According to r2SCAN+rVV10, chalcopyrite InAlAs2 [I-42d] has a static dielectric constant κ of 12.3.
At the HSE06 level, KBiO₂ [C2/c, monoclinic] shows a static dielectric constant κ of 12.6.
According to r²SCAN, Ca₃Al₂As₄ [C2/c, monoclinic] has a static dielectric constant κ of 17.7.
At the r2SCAN+rVV10 level, bismuth sulfide [P3̄m1, trigonal] shows a static dielectric constant κ of 50.3. Experiment gives Bi2S3 (Pnma) a static permittivity of 100 (single crystal).